r2SCAN on HSE06 geometries run on monoclinic HfO2 (P21/c), Ti on Hf's site next to Y on Hf's site, charge 0, spin 1/2, about C1 symmetry, nucleus: Hf with 7 O at 2.01 to 2.28 Å, 2.16 Å from the atom with the most spin (remark: a lower, rearranged state exists) finished: net unpaired spin inside the atomic Voronoi polyhedron = -0.006 electrons